1. Au$_4$In$_4$SbSn$_3$ (space group Pm): DFT-r2SCAN (remark: doubtful) energy of mixing ΔE$_{mix}$ (reference states: AuInSn and AuInSb, both in space group Amm2) 3.432 meV/atom